DFT results

| compound | method | remark | result |
|---|---|---|---|
| cyclo[CCCH(O)CHCH]_ads → cyclo[CCCCH(O)CH]_ads + H_ads at the ruthenium (10-15) surface | r2SCAN+rVV10//rev-vdW-DF2 | the same calculation in rev-vdW-DF2 missed its lab check | Ea from the adsorbed reactant 0.77 eV |
| H-transfer step from adsorbed CH3CH2CH3 to the Mo(111) surface, CH3CH2CH3* → CH3CH2CH2* + H* | optB88-vdW//rev-vdW-DF2 | the same calculation in rev-vdW-DF2 missed its lab check | Ea from the adsorbed reactant 0.64 eV; Ea,app (from the gas-phase reactant) 0.19 eV |
| H-transfer step from adsorbed PH3 to the Rh(211) surface, PH3* → PH2* + H* | rev-vdW-DF2 | this method missed its lab check; the saddle is mainly another motion than the bond's breaking | Ea from the adsorbed reactant 0.13 eV; Ea,app (from the gas-phase reactant) -1.60 eV |